First-principles data

GaAlN₂(1 0 0) surface (Pca2₁, No. 29), t_film = 5.4 Å
functional: HSE06@PBE
theoretical electronic band gap: 3.41 eV

Tl2SnTe5 (Fmmm)
functional: DFT-HSE06
remark: doubtful
theoretical maximum gap around the Fermi energy: 0.567 eV
theoretical occupied-unoccupied gap: 0.567 eV
experiment: Tl2SnTe5 (phase not stated): band gap 0.25 eV (Seebeck curve shape)

MgYAl₄, (100)-oriented slab, ~9 Å thick ({11-20} of the parent hexagonal lattice), outermost Mg replaced by Cd
functional: BLYP
E_vac − EF: 3.39 eV

MgIn₄Ga₄(0 0 1) surface (I4/mmm, No. 139), t_film = 4.7 Å
functional: DFT-HSE06
remark: doubtful
theoretical minimum vertical band gap: 0.448 eV

WFe₃ (Pm3̄m, No. 221)
functional: DFT (LDA)
remark: doubtful
volume: 11.1 Å3/atom

Al₄PAs₃(112̄0) surface (P3m1, No. 156), t_film = 9.9 Å
functional: WC
conduction band minimum below the vacuum level: 3.91 eV

Y2NiIn, (110) film, about 7 Å thick (on the ordered crystal's own axes), with Mg for the outermost In
functional: DFT-PBEsol
DOS within ~0.2 eV of EF: 0.904 states/eV per atom

CrPt₃(0001) surface (P6₃/mmc, No. 194), t_film = 4.5 Å
functional: r2SCAN+rVV10
DOS within ~0.2 eV of EF: 1.519 states/eV per atom
spin polarization ratio near the Fermi energy: 36.17 %
maximum site-projected spin moment: 3.518 Bohr magnetons

Zr2Rh2Au (P4/mbm), (100) surface, 7.3 Å film
functional: DFT-HSE06
theoretical electronic band gap: 0.00 eV

MnFeCo4Ni4 (Pmm2)
functional: DFT-HSE06
remark: doubtful: it relaxed to a cell whose proportions differ from the given one's by over 8%
total magnetic moment per atom: 1.83 μB per atom

Nb₄Mo₂SiGe₃ (Amm2, No. 38)
functional: SCAN
remark: doubtful: it includes the strain energy of another functional's geometry
mixing enthalpy with respect to P4/mbm Nb₂MoSi₂ and P4/mbm Nb₂MoGe₂: 1.456 meV/atom

Mo₅Sb₄ (I4/m, No. 87), silicon incorporated on the antimony sublattice, 1 of 12 replaced
functional: DFT-HSE06
remark: doubtful: it includes the strain energy of another functional's geometry
ΔE_sub: -0.54 eV

WTe2, sheet
functional: DFT-HSE06
conduction band minimum below the vacuum level: 3.47 eV

trirutile zinc tantalate, carbon incorporated on the oxygen sublattice (site 1 of 2), doped with 8.33% carbon
functional: optB86b-vdW
M_tot per cell: 2 Bohr magnetons
maximum site-projected spin moment: 0.711 Bohr magnetons

platinum monoboride (PtB), (100)-oriented slab, roughly 8 angstroms thick
functional: DFT-PBEsol
DOS within ~0.2 eV of EF: 0.460 states/eV per atom

TaMn2B4 (Immm), C substituting for B (3-fold site), 1 in 20
functional: MACE-MPA-0 (machine-learned potential)
ΔE_sub: 1.89 eV

FeTaO4 (C2/m)
functional: DFT-PBEsol
volume: 12.8 Å3/atom

La₄Y₆Pd₃Pt (P1, No. 1)
functional: DFT-PBEsol
E_f: -0.55 eV atom⁻¹

In₃P₂As(1 0 0) surface (C2, No. 5), t_film = 6.3 Å
functional: DFT-r2SCAN
surface energy per unit area: 0.71 J/m2

YInSe2 (R-3m)
functional: PET-OMAD-S (machine-learned potential)
bulk elastic modulus: 40 GPa

AgNi2GaF8 (Cmmm)
functional: DFT-HSE06
E_f: -2.29 eV atom⁻¹

YPtGa₂Al₄ (P4/mmm, No. 123)
functional: DFT-r2SCAN
volume: 18.1 Å3/atom

Fe3In2Si3 (P-1)
functional: DFT-HSE06
theoretical electronic band gap: 0.77 eV

KRbMnF₅ (Pmmm, No. 47)
functional: DFT-r2SCAN
total magnetic moment per atom: 0.50 μB per atom